Simulation summary

Si0.5Ge0.5(100)-(2×1), with one Cl on each dimer atom, etch step (*Ge)(*Si)SiCl2 + HCl(g) → (*Si)SiCl3 + *GeH (HCl breaking the Si-Ge back bond; once the site has reacted with 1 Cl2), 1.22 nm² cell; transition-state theory on rev-vdW-DF2//r2SCAN+rVV10 (remark: r2SCAN+rVV10 missed its lab check on barriers; a lower path may exist; includes the strain of a crowded layer; one random arrangement of the alloy); log10 of the rate of crossing the barrier in s⁻¹ (from the gas at 1 Torr, per free site, 25 °C) -21.8; log10 of the rate of crossing the barrier in s⁻¹ (from the gas at 1 Torr, per free site, 250 °C) -11.5; log10 of the rate of crossing the barrier in s⁻¹ (from the gas at 1 Torr, per free site, 600 °C) -5.8; log10 of the rate constant of crossing the barrier in s⁻¹ (from the adsorbed state, 25 °C) -15.1
product complex of the gas-phase silylation Nb((CH3)3CN)(N(CH3)2)3 + Si2H6 → Nb((CH3)3CN)(N(CH3)2)2(SiH3) + SiH3N(CH3)2, S = 0; ωB97X-D3(BJ); entropy at 298 K and 1 bar relative to the separated reactants -188.5 J/(mol K); total Hirshfeld charge on the first reactant's atoms 0.14 e
the gas-phase addition MoO2F2 + CH3OH → MoO(CH3O)(OH)F2; r2SCAN-D4//ωB97X-D3(BJ) (remark: not checked against measurements); reaction enthalpy at 298 K -63.1 kJ/mol
HfO2/SiO2/Si(001), Si atom (bonded to 1 H at 1.47 Å, 2 O at 1.62 to 1.63 Å and 1 Si at 2.39 Å; bonded to the added H; 0.1 Å into the amorphous SiO2 from the Si/SiO2 interface at the channel's upper face) at interstitial H (charge +1; 1.3 Å into the amorphous SiO2 from the Si/SiO2 interface at the channel's upper face) in a stack; PBEsol ΔSCF on HSE06 geometries (remark: atoms' shifts narrowly missed their lab check; one small model of the interface; the frozen core made Si's shifts 12% too large in test molecules); core-level Si 2p binding-energy shift (relative to the same atom without the defect) 0.29 eV; initial-state part of the Si 2p shift (relative to the same atom without the defect) 0.22 eV; final-state (screening) part of the Si 2p shift (relative to the same atom without the defect) 0.07 eV